First-principles data

- VPdSi (Pnma), double counting: fixed, bands: pbesol, kelvin: 600: PBEsol+DMFT at 600 K with a fixed double counting, paramagnetic PM-state E$_{gap}$ (DMFT) 0.0 eV, DMFT mass enhancement 2.08, Sommerfeld coefficient γ per formula unit from DMFT 13.9 mJ/(mol K²), maximum persistent local moment μ$_{loc}$ (one Cartesian component, paramagnetic DMFT) 1.09 μ_B, largest unscreened (instantaneous) local moment along one axis within DMFT 2.23 μ_B
- Pt$_{2}$IrO$_{6}$ (Pmn2$_{1}$): DFT (r2SCAN) cell volume per atom 10.7 Å3/atom
- La$_{3}$Th$_{3}$PaO$_{13}$ (R-3): hybrid DFT (HSE06) calculated smallest direct gap 5.13 eV
- Mg$_{2}$RuIn$_{2}$ (Pn-3m): DFT (r2SCAN) mass per unit volume 5.38 g cm⁻³, crystal binding energy relative to isolated atoms 3.07 eV atom⁻¹